Relaxed structures from a DFT study of Cu on Ga's site near the interface of amorphous Al2O3 on amorphous InGa3Zn2O8

They can include metastable forms and reference structures, such as a clean host or a free molecule. Learned potentials proposed many of the starting structures, and made any amorphous part.

A periodic cell (Al52CuGa29In10O158Zn20), relaxed in r2SCAN:
270
Lattice="11 0 0 0 11 0 0 0 25.3497" pbc="T T T"
Ga 8.36 3.895 0.215
O 7.867 9.369 0.224
O 0.286 9.897 0.284
In 2.506 3.89 0.431
Zn 7.578 0.329 0.712
Zn 3.605 0.67 0.684
O 5.602 7.181 0.722
Ga 9.584 9.083 0.928
Ga 5.535 5.223 0.954
Ga 3.433 7.327 1.005
O 8.941 5.457 1.133
O 5.778 3.182 1.201
O 3.677 5.455 1.159
In 10.974 6.182 1.244
O 1.51 7.718 1.197
O 8.977 2.805 1.59
O 2.977 2.279 1.679
Zn 10.922 2.858 1.694
O 0.359 0.977 1.766
O 3.282 10.114 1.754
Zn 1.436 9.693 1.913
O 8.986 10.547 2.133
O 6.269 0.334 2.164
O 0.774 4.46 2.317
O 9.859 7.788 2.328
Ga 6.026 2.076 2.608
Zn 8.287 6.394 2.739
O 5.997 5.497 2.792
O 3.924 7.814 2.778
O 7.246 7.99 3.089
Ga 10.29 0.364 3.167
Zn 8.684 3.645 3.258
Ga 5.613 7.275 3.327
Ga 2.796 1.983 3.459
Ga 3.835 9.867 3.477
In 7.282 10.005 3.466
O 0.376 9.819 3.621
O 7.273 2.425 3.927
O 4.63 2.511 3.852
Zn 4.755 4.55 3.876
O 0.949 6.723 3.864
Ga 10.695 8.061 3.968
Ga 1.262 4.817 4.065
O 2.823 0.328 4.17
O 10.004 1.853 4.271
O 8.718 5.223 4.258
Zn 2.794 7.134 4.317
O 5.415 9.774 4.404
O 1.744 2.955 4.565
O 3.108 5.211 4.662
O 8.663 10.66 4.922
O 2.965 8.897 5.055
Ga 8.31 1.502 5.208
O 5.171 7.216 5.161
Zn 1.585 10.286 5.186
Ga 5.476 2.429 5.547
O 5.885 4.241 5.591
O 10.032 7.994 5.651
Zn 10.694 2.938 5.838
O 0.533 4.723 5.815
Ga 4.641 8.844 5.986
O 6.642 1.13 6.096
In 7.801 4.968 6.153
Zn 4.808 5.837 6.393
O 8.746 2.873 6.463
In 2.446 3.867 6.512
Zn 10.762 6.337 6.624
O 4.039 2.424 6.727
In 9.123 9.549 6.708
O 0.566 10.264 6.776
O 4.553 10.429 7.019
O 7.086 9.145 7.2
O 0.962 2.489 7.401
O 9.184 5.696 7.41
Ga 6.339 10.809 7.388
O 6.322 5.978 7.621
O 1.291 7.094 7.553
O 3.633 5.101 7.737
Zn 1.503 0.627 7.753
O 4.247 8.03 7.805
O 8.836 0.304 7.977
Ga 0.764 8.758 7.956
Ga 4.44 1.886 8.431
In 8.059 2.25 8.462
O 10.007 8.958 8.637
O 6.134 1.167 8.695
Zn 2.898 6.731 8.651
Ga 3.88 9.758 8.701
In 6.239 7.79 8.766
O 3.143 0.701 8.885
Ga 5.491 4.803 8.936
O 2.059 9.44 9.023
O 7.161 4.002 9.115
Ga 0.375 2.782 9.169
Zn 8.782 5.269 9.221
O 9.664 3.258 9.508
O 0.301 0.909 9.605
O 4.513 3.272 9.638
O 5.533 9.673 9.644
Ga 9.67 10.883 9.633
O 1.653 3.969 9.78
O 7.846 7.145 9.925
O 4.974 6.262 9.979
O 10.312 6.306 10.118
Ga 9.498 7.949 10.333
Zn 1.89 0.015 10.367
Zn 6.351 0.236 10.54
O 8.268 0.959 10.496
O 2.388 6.895 10.737
Ga 3.092 3.326 10.787
O 10.149 9.679 11.005
In 0.816 5.431 11.127
O 3.073 9.862 11.351
O 2.466 1.753 11.519
In 9.158 2.569 11.599
Ga 4.259 6.355 11.683
Zn 7.759 6.281 11.775
O 0.023 3.518 11.953
O 3.495 4.63 12.044
Ga 2.296 8.364 11.958
O 5.382 1.014 12.065
O 8.26 4.453 12.134
O 8.96 7.804 12.29
O 6.006 6.832 12.411
Zn 3.688 0.251 12.529
O 10.308 1.117 12.843
Ga 1.084 1.603 12.795
Ga 10.031 9.213 12.803
O 3.55 7.497 13.04
O 0.78 8.399 13.066
O 0.64 5.661 13.241
Ga 6.197 1.911 13.402
Cu 6.288 8.289 13.428
O 1.975 0.116 13.508
O 8.04 2.122 13.614
O 6.007 3.717 13.66
Al 0.075 4.068 13.657
Al 7.865 4.095 13.816
Zn 4.115 4.154 13.767
O 6.549 9.995 13.822
O 1.312 2.884 14.072
Al 0.724 7.059 14.254
O 9.709 10.031 14.402
Ga 9.463 0.967 14.578
O 9.576 4.034 14.585
O 7.531 5.644 14.737
Al 3.72 7.5 14.87
O 4.222 5.705 15.036
O 5.539 1.384 15.11
O 5.721 7.648 15.05
O 3.364 9.315 15.1
Al 2.014 10.494 15.133
O 2.084 6.768 15.282
O 10.326 7.298 15.264
Al 6.499 10.876 15.336
O 3.322 3.431 15.505
Al 5.914 5.776 15.579
Al 8.778 6.515 15.732
Al 1.479 2.513 15.843
O 8.103 0.373 15.909
O 10.577 1.907 15.888
Al 2.57 5.117 15.895
Al 9.975 9.012 15.901
O 2.329 0.964 16.045
O 0.687 9.682 16.039
O 0.878 4.28 16.126
O 8.31 8.245 16.085
Al 4.824 2.708 16.171
Al 9.908 3.588 16.385
O 5.884 4.128 16.455
O 5.765 9.816 16.505
Al 6.651 8.252 16.723
Al 4.095 9.386 16.729
O 8.181 2.867 16.935
O 9.043 5.19 16.908
O 4.098 7.662 16.976
O 6.742 6.413 17.115
Al 7.398 4.401 17.35
Al 8.069 1.214 17.48
O 2.722 5.313 17.632
O 4.398 1.955 17.664
O 2.952 10.209 17.66
O 1.633 2.54 17.811
Al 1.191 9.634 17.778
Al 2.764 1.035 17.932
O 10.286 9.124 18.131
O 10.387 3.471 18.22
Al 1.262 4.354 18.246
Al 2.956 6.989 18.152
O 1.493 7.965 18.215
O 6.628 0.62 18.314
O 9.455 0.822 18.499
O 6.933 8.556 18.452
O 0.979 0.214 18.606
Al 0.016 1.817 18.569
O 0.203 5.751 18.559
Al 7.334 6.848 18.914
Al 9.56 5.071 18.956
Al 10.843 7.449 18.95
O 7.591 4.802 19.059
O 9.079 6.877 19.072
Al 5.231 1.565 19.213
Al 6.473 10.076 19.39
Al 9.554 10.252 19.361
O 3.499 0.943 19.675
O 4.82 9.362 19.654
O 3.55 6.828 19.784
O 1.947 4.267 20.039
O 6.062 2.924 20.12
O 6.045 6.453 20.071
O 8.055 10.074 20.231
O 0.553 1.898 20.28
Al 1.072 0.153 20.497
Al 6.224 4.713 20.518
O 5.824 0.476 20.617
Al 4.997 7.84 20.647
O 2.191 9.744 20.592
O 9.869 4.716 20.677
O 0.28 7.499 20.672
Al 3.865 10.473 20.681
Al 3.017 5.498 20.794
O 10.526 10.33 20.796
Al 1.397 3.059 21.231
O 4.449 4.607 21.368
Al 6.661 1.833 21.481
Al 0.136 5.832 21.541
Al 1.821 8.152 21.538
O 6.345 8.581 21.62
O 1.897 6.255 21.926
O 3.683 8.218 21.894
Al 7.702 9.571 21.9
O 8.339 2.35 21.971
O 7.268 4.89 22.022
Al 8.955 4.221 22.144
O 2.768 2.459 22.246
O 1.106 0.392 22.293
O 0.505 3.997 22.395
O 4.011 10.942 22.481
Al 10.717 10.176 22.611
Al 4.208 3.41 22.659
O 9.186 9.056 22.732
O 5.704 2.477 22.837
O 9.865 6.039 22.771
O 7.195 0.101 22.856
O 0.905 8.82 23.044
Al 2.577 0.836 23.051
Al 6.649 5.769 23.444
O 5.072 6.383 23.422
Al 8.531 1.363 23.462
Al 4.289 7.909 23.492
Al 5.465 10.803 23.53
Al 9.321 7.472 23.56
O 10.03 0.479 23.887
O 9.324 3.764 23.934
Al 0.09 3.972 24.071
O 7.65 7.11 24.05
O 5.457 9.144 24.154
O 4.095 3.495 24.422
O 2.961 8.015 24.647
O 2.163 0.561 24.707
Al 5.754 2.604 24.762
O 6.687 4.574 24.82
Al 1.133 8.387 24.79
O 5.166 0.874 24.895
O 7.58 1.921 24.862
O 0.969 5.172 24.998
O 10.34 7.703 24.998
O 0.561 2.6 25.087
Al 6.651 8.197 25.078
Al 0.453 0.753 25.241

A periodic cell (Al52CuGa29In10O158Zn20, charge +1, net moment 1 μB), relaxed in r2SCAN:
270
Lattice="11 0 0 0 11 0 0 0 25.3497" pbc="T T T"
Ga 8.371 3.893 0.212
O 7.87 9.379 0.224
O 0.283 9.906 0.28
In 2.5 3.899 0.451
Zn 7.58 0.344 0.743
Zn 3.598 0.673 0.699
O 5.597 7.171 0.731
Ga 9.584 9.093 0.939
Ga 5.531 5.22 0.978
Ga 3.425 7.329 1.028
O 8.952 5.452 1.141
O 5.764 3.189 1.21
O 3.672 5.457 1.181
O 1.507 7.728 1.214
In 10.981 6.184 1.263
O 8.973 2.809 1.595
O 2.976 2.282 1.682
Zn 10.916 2.863 1.697
O 3.294 10.079 1.719
O 0.349 0.984 1.761
Zn 1.437 9.721 1.91
O 8.975 10.556 2.136
O 6.262 0.35 2.184
O 0.793 4.451 2.316
O 9.85 7.79 2.324
Ga 6.017 2.093 2.625
O 6 5.502 2.813
Zn 8.288 6.399 2.753
O 3.92 7.805 2.799
O 7.239 7.996 3.086
Ga 10.277 0.377 3.167
Zn 8.685 3.67 3.262
Ga 5.611 7.278 3.357
Ga 3.841 9.843 3.449
Ga 2.809 2.006 3.465
In 7.27 10.008 3.476
O 0.366 9.829 3.596
O 4.631 2.538 3.873
O 7.269 2.459 3.931
Zn 4.753 4.575 3.91
O 0.931 6.706 3.86
Ga 10.697 8.068 3.954
O 2.849 0.329 4.114
Ga 1.256 4.801 4.079
O 9.999 1.871 4.265
O 8.719 5.238 4.286
Zn 2.769 7.13 4.344
O 5.405 9.757 4.402
O 1.742 2.942 4.585
O 3.093 5.208 4.69
O 8.655 10.692 4.913
O 2.936 8.908 5.046
Zn 1.59 10.347 5.129
Ga 8.299 1.532 5.2
O 5.154 7.217 5.184
Ga 5.472 2.456 5.572
O 5.894 4.264 5.621
O 10.009 7.999 5.621
O 0.511 4.697 5.826
Zn 10.709 2.896 5.855
Ga 4.601 8.849 5.985
O 6.642 1.15 6.107
In 7.809 4.991 6.191
Zn 4.799 5.845 6.425
O 8.749 2.873 6.485
In 2.431 3.872 6.545
Zn 10.735 6.336 6.573
O 4.039 2.446 6.75
In 9.114 9.58 6.678
O 0.533 10.306 6.68
O 4.514 10.447 6.998
O 7.078 9.176 7.197
O 0.958 2.448 7.43
O 1.339 7.066 7.42
Ga 6.292 10.818 7.379
O 9.181 5.744 7.474
O 6.31 6.003 7.662
Ga 0.846 8.75 7.749
Zn 1.518 0.576 7.763
O 3.632 5.101 7.77
O 4.203 8.047 7.809
O 8.867 0.268 8.058
O 10.104 8.827 8.44
Ga 4.445 1.931 8.462
In 8.034 2.222 8.458
O 6.126 1.17 8.699
Zn 2.861 6.718 8.675
Ga 3.849 9.795 8.689
In 6.18 7.832 8.764
O 3.15 0.754 8.916
O 2.007 9.569 8.872
Ga 5.468 4.841 8.971
O 7.135 3.991 9.11
Ga 0.374 2.745 9.195
Zn 8.773 5.126 9.229
O 9.652 3.223 9.505
O 5.484 9.706 9.625
O 0.258 0.897 9.715
O 4.521 3.304 9.678
O 1.632 3.966 9.786
Ga 9.606 10.948 9.752
Ga 9.493 7.923 9.908
O 4.933 6.304 10.028
O 7.771 7.341 9.973
Zn 1.899 0.065 10.376
O 10.024 6.234 10.389
O 2.065 6.96 10.547
Zn 6.316 0.216 10.56
O 8.214 0.989 10.552
Ga 3.087 3.369 10.814
O 9.864 9.503 10.937
In 0.754 5.421 11.118
O 2.996 9.82 11.301
O 2.482 1.781 11.541
In 9.146 2.573 11.632
Zn 7.931 6.288 11.699
Ga 4.546 6.321 11.824
Ga 2.224 8.283 11.845
O 0.016 3.517 11.948
O 3.535 4.682 12.048
O 5.369 0.935 12.108
O 8.26 4.43 12.155
Zn 3.671 0.167 12.52
O 6.199 6.633 12.598
O 10.31 1.111 12.822
Ga 1.09 1.599 12.798
O 8.492 7.904 12.808
Ga 9.865 9.149 12.783
O 3.551 7.482 12.921
O 0.659 8.347 12.961
O 0.619 5.653 13.241
Ga 6.21 1.85 13.418
O 1.961 0.096 13.494
Cu 6.741 8.162 13.531
O 8.05 2.109 13.646
O 5.995 3.657 13.674
Al 0.058 4.064 13.652
Zn 4.108 4.113 13.763
Al 7.837 4.084 13.833
O 6.755 9.95 13.857
O 1.297 2.888 14.078
Al 0.72 7.068 14.225
O 9.745 10.045 14.382
Ga 9.472 0.962 14.578
O 9.575 4.044 14.602
O 7.53 5.585 14.822
Al 3.765 7.514 14.762
O 4.219 5.705 14.997
O 5.574 1.334 15.13
O 5.718 7.655 15.051
O 3.371 9.313 15.058
Al 2.005 10.484 15.12
O 2.112 6.799 15.223
O 10.347 7.292 15.276
Al 6.565 10.832 15.351
O 3.324 3.425 15.504
Al 5.894 5.795 15.589
Al 8.803 6.498 15.726
Al 1.486 2.517 15.843
O 10.582 1.914 15.899
Al 2.59 5.144 15.87
Al 9.963 9.012 15.854
O 8.153 0.358 15.952
O 2.322 0.955 16.032
O 0.682 9.668 16.042
Al 4.843 2.694 16.149
O 8.312 8.22 16.099
O 0.896 4.294 16.163
Al 9.9 3.588 16.393
O 5.862 4.133 16.47
O 5.78 9.82 16.532
Al 6.626 8.229 16.724
Al 4.104 9.385 16.686
O 8.18 2.89 16.944
O 9.077 5.211 16.951
O 4.133 7.677 16.992
O 6.737 6.395 17.153
Al 7.389 4.438 17.337
Al 8.087 1.234 17.494
O 4.403 1.94 17.64
O 2.72 5.34 17.618
O 2.956 10.193 17.639
O 1.638 2.523 17.808
Al 1.195 9.629 17.771
Al 2.774 1.023 17.908
Al 2.982 7.013 18.13
O 10.399 3.469 18.231
Al 1.267 4.345 18.201
O 1.491 7.955 18.232
O 10.291 9.11 18.169
O 6.648 0.638 18.338
O 9.465 0.827 18.527
O 6.959 8.552 18.456
O 0.989 0.2 18.616
Al 0.031 1.81 18.57
O 0.22 5.731 18.666
Al 7.343 6.847 18.925
Al 10.833 7.443 18.892
Al 9.55 5.034 18.983
O 7.599 4.794 19.068
O 9.099 6.865 19.142
Al 5.231 1.578 19.189
Al 6.485 10.075 19.363
Al 9.552 10.252 19.375
O 3.497 0.96 19.657
O 4.845 9.36 19.684
O 3.583 6.84 19.757
O 1.971 4.229 20.003
O 6.044 2.926 20.129
O 6.058 6.451 20.085
O 0.55 1.887 20.294
O 8.048 10.083 20.254
Al 1.089 0.146 20.498
Al 6.218 4.713 20.513
O 5.782 0.474 20.619
O 2.246 9.766 20.615
O 9.825 4.638 20.722
Al 3.032 5.479 20.685
O 0.282 7.502 20.699
Al 5.011 7.837 20.663
Al 3.933 10.533 20.679
O 10.562 10.262 20.795
Al 1.436 3.04 21.216
O 4.418 4.617 21.367
Al 6.615 1.82 21.489
Al 0.069 5.715 21.576
Al 1.892 8.259 21.596
O 1.809 6.331 21.721
O 6.345 8.545 21.668
O 3.693 8.159 21.932
Al 7.689 9.554 21.915
O 8.303 2.305 21.974
O 7.235 4.869 22.034
Al 8.856 4.111 22.139
O 2.787 2.437 22.24
O 1.105 0.388 22.297
O 0.616 4.056 22.395
O 4.015 10.925 22.501
Al 10.714 10.184 22.627
Al 4.2 3.421 22.672
O 9.19 9.055 22.734
O 5.693 2.486 22.848
O 9.878 6.073 22.79
O 7.169 0.079 22.87
Al 2.58 0.826 23.061
O 0.919 8.83 23.054
O 5.059 6.34 23.448
Al 8.495 1.314 23.473
Al 6.648 5.763 23.466
Al 4.31 7.879 23.533
Al 9.312 7.482 23.588
Al 5.454 10.784 23.569
O 10.018 0.473 23.878
O 9.332 3.764 23.9
Al 0.097 3.986 24.062
O 7.644 7.108 24.07
O 5.45 9.128 24.191
O 4.082 3.502 24.431
O 2.949 7.981 24.648
O 2.158 0.566 24.713
Al 5.744 2.61 24.776
O 6.698 4.563 24.832
Al 1.13 8.389 24.814
O 5.16 0.879 24.91
O 7.577 1.919 24.867
O 0.97 5.186 24.995
O 10.344 7.713 25.009
O 0.549 2.608 25.073
Al 6.657 8.195 25.112
Al 0.449 0.763 25.244

A periodic cell (Al52CuGa29In10O158Zn20, net moment 2 μB), relaxed in r2SCAN:
270
Lattice="11 0 0 0 11 0 0 0 25.3497" pbc="T T T"
Ga 8.362 3.901 0.228
O 7.864 9.374 0.222
O 0.279 9.902 0.278
In 2.511 3.898 0.432
Zn 7.561 0.328 0.713
Zn 3.603 0.672 0.677
O 5.613 7.193 0.744
Ga 9.582 9.085 0.923
Ga 5.539 5.233 0.959
Ga 3.428 7.337 1.005
O 5.787 3.188 1.206
O 3.68 5.466 1.156
O 8.942 5.458 1.162
In 10.975 6.185 1.245
O 1.506 7.722 1.194
O 8.972 2.815 1.612
O 2.987 2.284 1.671
Zn 10.918 2.863 1.691
O 3.288 10.096 1.722
O 0.355 0.982 1.759
Zn 1.436 9.702 1.897
O 8.976 10.549 2.134
O 6.267 0.346 2.178
O 0.781 4.457 2.32
O 9.856 7.79 2.32
Ga 6.03 2.09 2.618
O 5.997 5.501 2.802
Zn 8.293 6.396 2.771
O 3.915 7.812 2.783
O 7.25 7.988 3.119
Ga 10.281 0.372 3.155
Zn 8.684 3.667 3.277
Ga 5.609 7.281 3.327
Ga 3.838 9.851 3.447
Ga 2.813 2.004 3.452
In 7.277 10.006 3.47
O 0.369 9.824 3.593
O 7.268 2.445 3.945
O 4.638 2.533 3.863
Zn 4.761 4.569 3.902
O 0.94 6.71 3.868
Ga 10.7 8.065 3.954
O 2.851 0.335 4.123
Ga 1.256 4.804 4.074
O 10.001 1.853 4.273
O 8.713 5.23 4.307
Zn 2.783 7.13 4.335
O 5.406 9.761 4.393
O 1.745 2.939 4.574
O 3.096 5.202 4.678
O 8.652 10.675 4.926
O 2.937 8.911 5.04
Zn 1.587 10.344 5.125
Ga 8.305 1.515 5.211
O 5.136 7.216 5.16
Ga 5.484 2.445 5.56
O 5.895 4.257 5.619
O 10.016 7.989 5.625
O 0.514 4.689 5.821
Zn 10.706 2.893 5.854
Ga 4.607 8.849 5.975
O 6.646 1.14 6.116
In 7.804 4.979 6.214
Zn 4.793 5.85 6.408
O 8.757 2.853 6.5
In 2.437 3.858 6.527
Zn 10.738 6.322 6.581
O 4.043 2.433 6.733
In 9.118 9.565 6.691
O 0.526 10.29 6.677
O 4.527 10.442 6.993
O 7.079 9.16 7.196
O 0.959 2.44 7.43
O 1.351 7.047 7.421
Ga 6.303 10.807 7.392
O 9.191 5.722 7.487
O 6.306 6.008 7.644
Ga 0.847 8.728 7.746
Zn 1.507 0.562 7.755
O 3.635 5.087 7.752
O 4.205 8.042 7.796
O 8.85 0.242 8.087
Ga 4.44 1.921 8.448
In 8.04 2.213 8.482
O 10.111 8.804 8.45
O 6.123 1.169 8.702
Zn 2.867 6.697 8.698
Ga 3.852 9.784 8.677
In 6.178 7.822 8.766
O 3.146 0.74 8.892
Ga 5.448 4.832 8.943
O 2.009 9.555 8.858
O 7.126 3.994 9.067
Ga 0.373 2.733 9.194
Zn 8.77 5.123 9.252
O 9.657 3.22 9.533
O 5.494 9.709 9.613
O 0.249 0.88 9.711
O 4.507 3.294 9.663
O 1.613 3.953 9.81
Ga 9.59 10.942 9.79
Ga 9.502 7.903 9.923
O 4.876 6.298 9.98
O 7.774 7.325 9.971
Zn 1.899 0.041 10.355
O 10.036 6.216 10.392
Zn 6.308 0.234 10.558
O 8.21 1.007 10.569
O 2.047 6.934 10.566
Ga 3.08 3.35 10.813
O 9.834 9.482 10.965
In 0.735 5.388 11.183
O 3.006 9.798 11.275
O 2.471 1.743 11.498
In 9.178 2.588 11.675
Zn 7.9 6.288 11.723
Ga 4.524 6.317 11.794
Ga 2.221 8.272 11.845
O 3.541 4.663 12.04
O 5.353 0.95 12.099
O 0.026 3.522 12.063
O 8.219 4.423 12.13
Zn 3.662 0.162 12.496
O 6.158 6.718 12.513
O 10.306 1.047 12.801
Ga 1.076 1.558 12.761
Ga 9.893 9.119 12.823
O 3.544 7.478 12.917
O 8.551 7.838 12.859
O 0.672 8.349 12.976
O 0.669 5.659 13.284
Ga 6.208 1.846 13.419
O 1.969 0.054 13.475
Cu 6.774 8.24 13.521
O 8.05 2.087 13.637
O 6.002 3.654 13.667
Al 0.18 4.071 13.842
Zn 4.118 4.11 13.763
Al 7.844 4.09 13.824
O 6.694 10.028 13.863
O 1.401 2.79 14.03
Al 0.734 7.084 14.257
O 9.713 10.029 14.417
Ga 9.476 0.952 14.575
O 9.556 4.018 14.58
O 7.529 5.601 14.796
Al 3.789 7.519 14.751
O 4.224 5.71 14.981
O 5.552 1.367 15.142
O 5.749 7.644 15.087
O 3.411 9.313 15.071
Al 2.042 10.485 15.116
O 2.137 6.844 15.242
O 10.359 7.303 15.305
Al 6.528 10.883 15.402
O 3.332 3.443 15.516
Al 5.9 5.808 15.59
Al 8.801 6.512 15.719
Al 1.536 2.524 15.806
O 0.864 4.316 15.841
Al 2.569 5.162 15.84
O 8.134 0.378 15.95
O 10.591 1.917 15.874
Al 9.978 9.014 15.929
O 2.352 0.96 16.03
O 0.711 9.678 16.021
O 8.308 8.229 16.095
Al 4.839 2.72 16.172
Al 9.879 3.587 16.367
O 5.866 4.147 16.469
O 5.771 9.818 16.537
Al 6.628 8.225 16.725
Al 4.106 9.355 16.721
O 8.175 2.898 16.948
O 9.071 5.207 16.924
O 4.136 7.654 17.039
O 6.753 6.389 17.157
Al 7.39 4.455 17.343
Al 8.078 1.247 17.498
O 2.662 5.321 17.59
O 2.968 10.206 17.64
O 4.405 1.964 17.664
O 1.653 2.59 17.755
Al 1.212 9.643 17.756
Al 2.782 1.036 17.904
Al 2.952 6.989 18.15
O 10.287 9.146 18.106
O 10.433 3.495 18.183
O 1.493 7.976 18.218
O 6.638 0.641 18.323
Al 1.297 4.357 18.342
O 9.471 0.85 18.505
Al 0.037 1.829 18.526
O 6.943 8.557 18.455
O 1.005 0.237 18.57
O 0.228 5.754 18.592
Al 9.567 5.083 18.942
Al 7.348 6.857 18.921
Al 10.852 7.462 18.949
O 7.61 4.804 19.07
O 9.096 6.89 19.076
Al 5.234 1.58 19.212
Al 9.555 10.269 19.347
Al 6.478 10.081 19.371
O 3.496 0.954 19.665
O 4.829 9.37 19.659
O 3.548 6.813 19.782
O 6.064 2.933 20.128
O 1.986 4.259 20.068
O 6.056 6.459 20.079
O 0.581 1.919 20.241
O 8.057 10.091 20.225
Al 1.092 0.17 20.471
Al 6.245 4.721 20.519
O 5.816 0.484 20.619
Al 5.005 7.846 20.64
O 2.206 9.758 20.59
O 9.881 4.718 20.667
O 0.285 7.521 20.672
Al 3.883 10.493 20.674
Al 3.035 5.51 20.827
O 10.544 10.343 20.771
Al 1.403 3.048 21.249
O 4.466 4.62 21.393
Al 6.665 1.838 21.483
Al 0.132 5.85 21.528
Al 1.826 8.166 21.533
O 6.348 8.584 21.628
O 1.887 6.259 21.931
O 3.686 8.203 21.89
Al 7.704 9.579 21.891
O 8.346 2.356 21.974
O 7.28 4.894 22.029
Al 8.97 4.229 22.144
O 1.108 0.422 22.27
O 2.781 2.464 22.257
O 0.494 3.985 22.397
O 4.014 10.942 22.483
Al 10.725 10.192 22.589
Al 4.221 3.412 22.669
O 9.195 9.067 22.717
O 5.714 2.476 22.846
O 9.864 6.048 22.759
O 7.197 0.106 22.854
Al 2.579 0.836 23.047
O 0.914 8.843 23.038
Al 6.658 5.772 23.448
Al 8.531 1.365 23.463
O 5.082 6.391 23.451
Al 9.323 7.484 23.549
Al 4.291 7.913 23.492
Al 5.47 10.806 23.531
O 10.036 0.486 23.875
O 9.324 3.783 23.946
Al 0.09 3.975 24.075
O 7.657 7.116 24.051
O 5.455 9.148 24.158
O 4.104 3.497 24.431
O 2.958 8.018 24.643
O 2.159 0.56 24.7
Al 5.762 2.606 24.77
O 6.694 4.582 24.829
Al 1.131 8.393 24.782
O 5.176 0.874 24.902
O 7.588 1.923 24.868
O 0.971 5.175 25
O 10.342 7.706 24.988
O 0.56 2.603 25.089
Al 6.65 8.197 25.076
Al 0.449 0.757 25.233
